{"compound": "the reaction NH3* + I* → NH2* + HI* on W(110)", "method": "rev-vdW-DF2", "remark": "a lower path, on which other bonds change too, may exist", "N-H distance in the transition state (breaking bond) [Å]": 2.22, "H-I distance in the transition state (forming bond) [Å]": 1.74, "magnitude of the transition state's imaginary frequency (rigid slab) [cm-1]": 318, "net Bader charge on the adsorbate in the transition state [e]": -0.46, "zero-point correction to the forward barrier [eV]": -0.21}
{"compound": "the reaction NH3* → NH2* + H* on Ru(10-15) precovered with 1.2 chd per nm²", "system": "1.69 nm² cell, chd: 1,3-cyclohexadiene", "method": "rev-vdW-DF2", "N-H distance in the transition state (breaking bond) [Å]": 1.41, "magnitude of the transition state's imaginary frequency (rigid slab) [cm-1]": 1171, "net Bader charge on the adsorbate in the transition state [e]": -0.15, "zero-point correction to the forward barrier [eV]": -0.17}
{"compound": "CH2NH_ads → CH2N_ads + H_ads on aluminum-terminated NiAl(100)", "method": "rev-vdW-DF2", "N-H distance in the transition state (breaking bond) [Å]": 1.60, "magnitude of the transition state's imaginary frequency (rigid slab) [cm-1]": 1423, "net Bader charge on the adsorbate in the transition state [e]": -2.10, "zero-point correction to the forward barrier [eV]": -0.23}
{"compound": "dissociation of adsorbed Hf(NH2)F3 into adsorbed Hf(NH)F3 and H on the Hf/N-terminated HfN(100) surface", "method": "rev-vdW-DF2", "remark": "the barrier may be too low, as DFT didn't follow the whole path", "N-H distance in the transition state (breaking bond) [Å]": 1.36, "magnitude of the transition state's imaginary frequency (rigid slab) [cm-1]": 1349, "net Bader charge on the adsorbate in the transition state [e]": -1.11, "zero-point correction to the forward barrier [eV]": -0.16}